Simulation summary

| Compound | Symmetry | Case | Theory | Result |
|---|---|---|---|---|
| ordered CuSn1.5Si0.5N2 | No. 113 | - | r2SCAN+rVV10 | mass density 5.21 g/cm³; energy relative to the most stable decomposition products 119 meV/atom; E_coh 4.48 eV/atom; total DOS at the Fermi energy 0.19 per eV per atom |
| Y2AgV9S18 | C2/m | - | r2SCAN meta-GGA | mass density 3.73 g/cm³; energy relative to the most stable decomposition products 47 meV/atom; E_coh 4.84 eV/atom; total DOS at the Fermi energy 0.12 per eV per atom |
| Ag5SbPON | P-1 | - | r2SCAN+rVV10 | mass density 7.99 g/cm³; energy relative to the most stable decomposition products 73 meV/atom; E_coh 3.68 eV/atom; total DOS at the Fermi energy 0.23 per eV per atom |
| Na2CoO3 | No. 36 | - | r2SCAN meta-GGA | mass density 3.03 g/cm³; energy relative to the most stable decomposition products 20 meV/atom; E_coh 4.02 eV/atom |
| MgVSiO4 | No. 74 | - | r2SCAN meta-GGA | mass density 4.11 g/cm³; energy relative to the most stable decomposition products 30 meV/atom; E_coh 6.02 eV/atom |
| NbFeNiAs | No. 62 | - | r2SCAN+rVV10 | mass density 8.67 g/cm³; energy relative to the most stable decomposition products 100 meV/atom; E_coh 5.28 eV/atom; total DOS at the Fermi energy 0.54 per eV per atom |
| Ti2(CN2)N2 | No. 71 | - | r2SCAN+rVV10 | mass density 3.16 g/cm³; energy relative to the most stable decomposition products 83 meV/atom; E_coh 6.36 eV/atom |
| YCrNbO6 | No. 13 | - | r2SCAN+U | mass density 5.29 g/cm³; energy relative to the most stable decomposition products 49 meV/atom |
| MgPt3Al5 | No. 44 | - | r2SCAN meta-GGA | mass density 7.84 g/cm³; energy relative to the most stable decomposition products 48 meV/atom; E_coh 4.99 eV/atom; total DOS at the Fermi energy 0.38 per eV per atom |
| TaGa7 | P4/mmm | no spin | r2SCAN meta-GGA | mass density 7.46 g/cm³; E_coh 3.50 eV/atom; total DOS at the Fermi energy 0.243 per eV per atom |
| CoIrP | No. 62 | - | r2SCAN meta-GGA | mass density 12.06 g/cm³; E_coh 5.41 eV/atom; total DOS at the Fermi energy 0.238 per eV per atom |
| Ba2SrAl2N4 | P-1 | - | r2SCAN meta-GGA | mass density 5.07 g/cm³; energy relative to the most stable decomposition products 16 meV/atom; E_coh 4.71 eV/atom |